Calculated properties

| formula | system | functional | remark | number of conduction-band electrons per donor |
|---|---|---|---|---|
| substitutionally Si-doped Zn2SnO4 (P4122) (6.25% of Zn sites, 1.5×10²¹ cm⁻³) | periodic array of neutral dopants, site beside 4 O, at the undoped r2SCAN lattice, site symmetry 2, no spin-orbit coupling | HSE06 on r2SCAN geometries | not checked against measurements; another form is close in energy, and other methods may prefer it | 2 |
| BP (F-43m) with Se on 1.56% of the P sites (6.7×10²⁰ cm⁻³) | periodic array of neutral dopants, at the undoped r2SCAN lattice, no spin-orbit coupling | TASK on r2SCAN geometries | not checked against measurements | 1 |
| InN (P63mc) with S on 2.78% of the N sites (8.9×10²⁰ cm⁻³) | periodic array of neutral dopants, at the undoped r2SCAN lattice, no spin-orbit coupling | DFT-r2SCAN | not checked against measurements | 1 |
| Ge-doped ZnO (P63mc, 2.08% of Zn sites substituted, 8.8×10²⁰ cm⁻³) | periodic array of neutral dopants, at the undoped r2SCAN lattice, site symmetry 3m, no spin-orbit coupling | LAK on r2SCAN geometries | not checked against measurements | 2 |